First-principles data

vdW-DF2 predicts that monoclinic AlInN$_{2}$ (Cm, No. 8) (+1.5% biaxial strain in the (001) plane) has an average electron effective mass of 0.18 m0.